First-principles data

When MnCoZnGa in I-42m is calculated with DFT (r2SCAN), the NN Co–Zn separation is 2.51 Å, the NN Co–Ga separation is 2.52 Å and the NN Mn–Ga separation is 2.52 Å.
When BiSbPo3 in R3m is calculated with r²SCAN+rVV10, the NN Sb–Po separation is 3.10 Å and the NN Bi–Po separation is 3.15 Å.
We ran r²SCAN+U+rVV10 on Rb2AgFeCl6 in Fm-3m and found that its NN Fe–Cl separation is 2.39 Å, its NN Ag–Cl separation is 2.64 Å and its NN Rb–Cl separation is 3.56 Å.
When Na2YPuO4 in P2/m is calculated with r²SCAN+U, the NN Y–O separation is 2.29 Å, the NN Pu–O separation is 2.36 Å and the NN Na–O separation is 2.51 Å.
We ran DFT (r2SCAN) on MoNiPt2 in I4/mmm and found that its NN Mo–Ni separation is 2.69 Å and its first-neighbor distance r(Pt–Pt) is 2.69 Å.
We ran DFT (r2SCAN) on ScMn2SiC in Cmcm and found that its NN Mn–C separation is 1.80 Å, its NN Mn–Si separation is 2.33 Å and its NN Sc–C separation is 2.50 Å.
We ran DFT (r2SCAN) on SrWON2 in Pca21 and found that its NN W–N separation is 1.79 Å, its NN W–O separation is 1.98 Å and its NN Sr–O separation is 2.52 Å.
We ran DFT (r2SCAN) on YTiSbO6 in P312 and found that its NN Ti–O separation is 1.97 Å, its NN Sb–O separation is 1.98 Å and its NN Y–O separation is 2.31 Å.